DFT results

Crystal & Symmetry & System & Method & Result \\
\hline
cubic Ag$_4$Cl$_3$I & Pm$\bar{3}$m & - & GGA-PBEsol & relative permittivity ε$_r$ (electronic contribution, averaged over directions) 6.075; directionally averaged long-wavelength refractive index 2.465; optical anisotropy Δn (n$_e$ − n$_o$) 0.000 \\
orthorhombic Ba$_2$Bi$_3$PZn$_4$ & C222 & under biaxial strain of -1.5% in the (001) plane & r²SCAN & a-axis lattice constant 7.054 Å; b-axis lattice constant 10.35 Å; lattice parameter c 7.054 Å; volumetric mass density 7.700 g cm⁻³; mean nearest-neighbour (NN) spacing 2.829 Å; min. P–1NN distance 2.572 Å \\
tetragonal magnesium boron nitride & P4/mmm & under 10 GPa & B1WC & calculated minimum vertical band gap 1.455 eV \\
orthorhombic Cl$_2$O$_4$PbSb$_2$Sr & Amm2 & - & GGA-PBEsol & Hill shear modulus 27.30 GPa; Young's modulus (Voigt–Reuss–Hill average) 70.25 GPa; Hill-averaged Poisson ratio 0.286; polycrystalline longitudinal sound velocity 3.875 km/s; S-wave velocity of the polycrystalline material 2.120 km/s \\